Computed values

According to DFT (r2SCAN), ordered LuTa0.5Nb0.5N2O [Pm, no. 6] has an atomic volume of 12.8 Å3/atom.
According to mBEEF, CsRb2I3Br6 [C2/m, no. 12] (remark: doubtful) has a hole conductivity effective mass (directional harmonic mean) of 1.711 m_e.
At the BEEF-vdW level, HfFeAl5 [P4/mmm, no. 123] (at 5 GPa) shows an atomic volume of 15.5 Å3/atom.
According to PBE0, Nb2CoIrSi2 [P-4m2, no. 115] has a calculated E_g (direct) of 1.988 eV.
According to DFT (PBEsol), BeHgZn3Te5 [Imm2, no. 44] has a wavenumber of the lowest-lying optical phonon at the Brillouin zone centre (negative if imaginary) of 24.61 cm^-1.
At the optB88-vdW level, C8H7BrO2Ru [P-1] shows a calculated energy band gap of 2.49 eV.
According to DFT-LDA, CoPd5 [R32, no. 155] (at 12 GPa) has a DOS within ~0.2 eV of E_F of 1.302 states/eV per atom, a spin polarisation in the vicinity of the Fermi level of -54.54 % and a largest local magnetic moment (spin contribution) of 2.022 μB.
According to SevenNet-l3i5 (machine-learned potential), Eu2H3F [P-3m1, no. 164] has an atomic volume of 13.3 Å3/atom.
At the DFT (r2SCAN) level, Fe6B3N2 [R-3m, no. 166] (at 6 GPa) shows a DOS within ~0.4 eV of E_F of 0.585 states/eV per atom, a spin polarisation in the vicinity of the Fermi level of -37.90 % and a largest local magnetic moment (spin contribution) of 2.784 μB.
At the DFT (PBEsol) level, ordered Cd2Se0.5S0.5Po [Aem2, no. 39] shows a polycrystalline shear wave velocity of 1.423 km/s and a θ_D^el of 151.4 K.
At the RPA@r2SCAN level, CoNiC2 [Pm, no. 6] (remark: doubtful: it includes the strain energy of another functional's geometry) shows a ΔH_f of 0.67 eV/atom.
According to LDA (VWN), Rh7Au2 [P-31m, no. 162] has a calculated energy band gap of 0.00 eV.
According to rVV10, C6H12N2O8 [P-1] (at 6 GPa) (remark: doubtful) has a hole conductivity effective mass (directional harmonic mean) of 2.837 m_e.
According to hybrid DFT (HSE06), Mg2Y6N [Fm-3m] has a Poisson's ratio (Voigt–Reuss–Hill average) of 0.201, a longitudinal acoustic velocity (polycrystalline average) of 5.086 km/s, a polycrystalline shear wave velocity of 3.113 km/s and a θ_D^el of 341.5 K.
At the DFT (PBEsol) level, ordered Mg0.25Zn0.75Se0.75Te0.25 [Amm2, no. 38] shows a hole conductivity effective mass (directional harmonic mean) of 0.234 m_e, a Voigt–Reuss–Hill shear modulus of 22.83 GPa, a polycrystalline Young's modulus (Hill) of 60.33 GPa, a Poisson's ratio (Voigt–Reuss–Hill average) of 0.321 and a longitudinal acoustic velocity (polycrystalline average) of 4.202 km/s.
At the DFT (r2SCAN) level, AgCd2GaO4 [Ama2, no. 40] shows an atomic volume of 15.0 Å3/atom.